Computed values

We ran DFT (r2SCAN) on the (101) surface of YFe2Si2 [I4/mmm] (ending in half a plane of Y over Fe) and found that its azimuthally averaged tensile surface stress is -0.1 N/m.

We ran DFT (r2SCAN) on a (101) slab of TmFe2Si2 (thulium iron silicide) [No. 139] (terminated by half a plane of Tm over Fe) and found that its azimuthally averaged tensile surface stress is -0.1 N/m.

When a (10-1) slab of BaIn2P2 (barium indium phosphide) [No. 11] (terminated by In over 2 P) is calculated with r2SCAN+rVV10, the azimuthally averaged tensile surface stress is 0.2 N/m.

When intermetallic SrAu4Cd2(101) surface [No. 139] (terminated by half a plane of Sr over Cd) is calculated with DFT (r2SCAN), the azimuthally averaged tensile surface stress is 0.9 N/m.

When a (110) slab of ScTi3N4 (scandium titanium nitride) [No. 65] (terminated by half a plane of ScTi over 2 N) is calculated with DFT (r2SCAN), the azimuthally averaged tensile surface stress is 0.8 N/m.

When the (010) surface of LaAg2F6 [C2/m] (ending in LaAg2F6 over LaAg2F6) is calculated with DFT (r2SCAN), the azimuthally averaged tensile surface stress is 0.3 N/m.

We ran r2SCAN+rVV10 on a (110) slab of Ba7Al4Sb9 (barium aluminum antimonide) [No. 59] (terminated by half a plane of Sb over Ba) and found that its azimuthally averaged tensile surface stress is 0.6 N/m.

We ran DFT (r2SCAN) on a (100) slab of MnFeSi2 (manganese iron silicide) [No. 4] (terminated by FeSi over Si) and found that its azimuthally averaged tensile surface stress is 1.0 N/m.

When the (001) surface of Ag2RhF5 [Cmcm] (ending in AgF2 over RhF) is calculated with DFT (r2SCAN), the azimuthally averaged tensile surface stress is 0.6 N/m.

We ran r2SCAN+rVV10 on a (10-1) slab of LaCeBr4 (lanthanum cerium bromide) [No. 10] (terminated by half a plane of Br over half a plane of Ce, half a plane of Br and LaBr2) and found that its azimuthally averaged tensile surface stress is -0.3 N/m.

When a (103) slab of HfTi2N2 (hafnium titanium nitride) [No. 71] (terminated by Ti over HfN2) is calculated with DFT (r2SCAN), the azimuthally averaged tensile surface stress is 3.6 N/m.

We ran DFT (r2SCAN) on a (010) slab of YMoB4 (yttrium molybdenum boride) [No. 55] (terminated by B over B and Y) and found that its azimuthally averaged tensile surface stress is -0.4 N/m.

When intermetallic BaAu2(10-11) surface [No. 191] (terminated by Au over Ba) is calculated with DFT (r2SCAN), the azimuthally averaged tensile surface stress is 0.4 N/m.

We ran DFT (r2SCAN) on a (100) slab of Hf2Zr2C3 (hafnium zirconium carbide) [No. 12] (terminated by half a plane of C over Zr) and found that its azimuthally averaged tensile surface stress is 0.8 N/m.

We ran DFT (r2SCAN) on epsilon-Ti2N(100) surface (terminated by Ti over N) and found that its azimuthally averaged tensile surface stress is 4.5 N/m.

We ran DFT (r2SCAN) on the (100) surface of Mn2FeB2 [P4/mbm] (ending in half a plane of Fe over B) and found that its azimuthally averaged tensile surface stress is 2.9 N/m.

We ran DFT (r2SCAN) on a (001) slab of YCuAs2 (yttrium copper arsenide) [No. 129] (terminated by half a plane of As over Y) and found that its azimuthally averaged tensile surface stress is -0.1 N/m.

When intermetallic Y2Rh2In(112) surface [No. 71] (terminated by Rh over Y) is calculated with DFT (r2SCAN), the azimuthally averaged tensile surface stress is 1.0 N/m.

When a (001) slab of Li2SnS3 (lithium tin sulfide) [No. 15] (terminated by half a plane of Li over 3 S) is calculated with DFT (r2SCAN), the azimuthally averaged tensile surface stress is -0.6 N/m.

We ran DFT (r2SCAN) on the (100) surface of BiCuOTe [P4/nmm] (ending in BiCuOTe over BiCuOTe) and found that its azimuthally averaged tensile surface stress is 0.1 N/m.

When the (101) surface of Mo2Si [I4/mcm] (ending in Mo over Si) is calculated with DFT (r2SCAN), the azimuthally averaged tensile surface stress is 2.0 N/m.

When the (100) surface of RuSbS [P21/c] (ending in S over Ru) is calculated with DFT (r2SCAN), the azimuthally averaged tensile surface stress is -0.3 N/m.

When the (100) surface of K3Os(SO2)(CN)4·H2O [P-1] (ending in half a plane of K over H) is calculated with r2SCAN+rVV10, the azimuthally averaged tensile surface stress is 0.1 N/m.

When ReOF4(001) surface [No. 15] (terminated by F (out of ReF2) over O, F, Re, 2 F, F, F, ReF (out of ReF2), F, O, O, F, ReF2, O, F, F, Re, F, 2 F, 2 F, F, Re, F, F, O, ReF2 and F) is calculated with r2SCAN+rVV10, the azimuthally averaged tensile surface stress is 0.1 N/m.

We ran DFT (r2SCAN) on a (10-10) slab of Fe5Si (iron silicide) [No. 164] (terminated by 2 Fe over FeSi) and found that its azimuthally averaged tensile surface stress is 2.1 N/m.

When intermetallic CrSn2(010) surface [No. 70] (terminated by Sn over Cr2Sn2) is calculated with DFT (r2SCAN), the azimuthally averaged tensile surface stress is 1.0 N/m.

We ran DFT (r2SCAN) on a (001) slab of Sc3Se4 (scandium selenide) [No. 12] (terminated by Se over Sc) and found that its azimuthally averaged tensile surface stress is 0.2 N/m.

When a (101) slab of TbNi2B2 (terbium nickel boride) [No. 15] (terminated by NiB over Tb) is calculated with DFT (r2SCAN), the azimuthally averaged tensile surface stress is 1.7 N/m.

When intermetallic Mn2Ir(001) surface [No. 63] (terminated by Mn2Ir over Mn2Ir) is calculated with DFT (r2SCAN), the azimuthally averaged tensile surface stress is 0.5 N/m.

When a (001) slab of YNiGe2 (yttrium nickel germanide) [No. 63] (terminated by YNiGe2 over YNiGe2) is calculated with DFT (r2SCAN), the azimuthally averaged tensile surface stress is 2.5 N/m.

We ran DFT (r2SCAN) on the (001) surface of HfMoSi [Pnma] (ending in Hf over Si) and found that its azimuthally averaged tensile surface stress is 2.5 N/m.

We ran r2SCAN+rVV10 on the (0001) surface of Nd2TeS2 [P-3m1] (ending in S over Nd) (remark: 4f levels left out) and found that its azimuthally averaged tensile surface stress is 2.9 N/m.